Within PET-OMat-S (machine-learned potential), Ru4CoAu4 (I4/mmm, no. 139) (-1.2% biaxial strain in the (100) plane) is found to have a strain energy of 3.523 meV/atom and an average in-plane stress (tensile positive) of -3.010 GPa. In4GaSb5 (I-4, no. 82) (+4.5% shear strain between [001] and [100]) was studied in CHGNet 0.3.0+D3(BJ) (machine-learned potential), where its strain energy equals -1.481 meV/atom and its tangential stress equals -0.095 GPa. tetragonal strontium titanium trioxide (I4/mcm, no. 140) (-2% biaxial strain in the (001) plane) was studied in DFT-PBEsol, where its strain energy equals 10.41 meV/atom and its average in-plane stress (tensile positive) equals -6.937 GPa. Within PET-OMAD-S (machine-learned potential), SnPbMg2Se2Te2 (P3m1, no. 156) (-1% biaxial strain in the (0001) plane) is found to have a strain energy of 1.223 meV/atom and an average in-plane stress (tensile positive) of -0.631 GPa. CoNiSi2 (P21, no. 4) (+2.4% biaxial strain in the (010) plane) was studied in DFT (r2SCAN), where its strain energy equals 13.46 meV/atom and its average in-plane stress (tensile positive) equals 8.306 GPa. Within DFT-PBEsol, CuV3O8 (C2/m) (+1% biaxial strain in the (010) plane, other dimensions held) (remark: doubtful) is found to have a strain energy of 0.755 meV/atom and an average in-plane stress (tensile positive) of 0.975 GPa. stannite Cu2CdSiTe4 (I-42m, no. 121) (-2.4% biaxial strain in the (110) plane) was studied in PET-OMat-S (machine-learned potential), where its strain energy equals 8.621 meV/atom and its average in-plane stress (tensile positive) equals -2.053 GPa. Pd5ZnBi (P4/mmm) (+3% biaxial strain in the (001) plane, other dimensions held) was studied in PET-MAD-S 1.6 (machine-learned potential), where its strain energy equals 22.06 meV/atom and its average in-plane stress (tensile positive) equals 6.353 GPa. Rb2NbBr2I4 (C2/m, no. 12) (+0.5% uniaxial strain along [100]) was studied in SevenNet-0 (machine-learned potential), where its strain energy equals 0.021 meV/atom and its uniaxial stress (tension positive) equals 0.032 GPa. Within vdW-DF2, MgAg2SnSe4 (I-42m, no. 121) (+0.75% biaxial strain in the (110) plane) is found to have a strain energy of 0.605 meV/atom and an average in-plane stress (tensile positive) of 0.446 GPa. RbNa5As2 (Immm, no. 71) (+0.5% biaxial strain in the (010) plane) was studied in PET-OMat-S (machine-learned potential), where its strain energy equals 0.154 meV/atom and its average in-plane stress (tensile positive) equals 0.150 GPa. Within DFT-PBEsol, InGa2Al2P5 (I-4m2, no. 119) (-4.5% biaxial strain in the (001) plane, other dimensions held) is found to have a strain energy of 55.08 meV/atom and an average in-plane stress (tensile positive) of -10.05 GPa. Within DFT-PBEsol, strontium pyroniobate (Cmc21, no. 36) (-1.5% biaxial strain in the (001) plane) is found to have a strain energy of 4.099 meV/atom and an average in-plane stress (tensile positive) of -2.868 GPa. Ca2MoO5 (C2, no. 5) (-2.25% biaxial strain in the (001) plane, other dimensions held) was studied in DFT (r2SCAN), where its strain energy equals 8.983 meV/atom and its average in-plane stress (tensile positive) equals -3.995 GPa. Within DFT (r2SCAN), Sr4Ga6O12S (I-43m, no. 217) (+0.75% biaxial strain in the (001) plane) is found to have a strain energy of 0.400 meV/atom and an average in-plane stress (tensile positive) of 0.537 GPa. Within MACE-MPA-0 (machine-learned potential), Nb2VN3 (Cm, no. 8) (+2.4% uniaxial strain along [100]) is found to have a strain energy of 6.019 meV/atom and a uniaxial stress (tension positive) of 7.834 GPa.